Calculated properties

At the PBEsol+D3 level, chalcopyrite CuAlTe2 (uniaxially strained by -1.5% along [001]) shows a hole conductivity effective mass (directional harmonic mean) of 0.250 m_e.
According to PBEsol, CaZn5Se2Te4 (P3m1) has a hole conductivity effective mass (directional harmonic mean) of 0.367 m_e.
According to PBEsol, ScGaCl6 (C2) has a hole conductivity effective mass (directional harmonic mean) of 1.775 m_e.
According to r2SCAN, Si2GeC3 (Cm) (biaxial ε∥ = -1.6%, (100) plane) has a hole conductivity effective mass (directional harmonic mean) of 0.616 m_e and a mean in-plane stress σ∥ (positive = tensile) of -9.988 GPa.
At the r2SCAN level, ordered Cd0.25Hg0.75S (P-43m) (lattice parameters set to MgHg3S4 values) (remark: doubtful: the gap is so narrow that the bands may be inverted) shows a hole conductivity effective mass (directional harmonic mean) of 0.093 m_e.
At the SCAN+rVV10 level, CaO (Pm-3m) shows a hole conductivity effective mass (directional harmonic mean) of 0.736 m_e.
At the r2SCAN level, Ga2AlAs3 (Cm) shows a hole conductivity effective mass (directional harmonic mean) of 0.163 m_e.
At the LDA level, wolframite-type MgWO4 (P2/c) (biaxial ε∥ = +0.5%, (001) plane) (remark: doubtful) shows a hole conductivity effective mass (directional harmonic mean) of 3.747 m_e.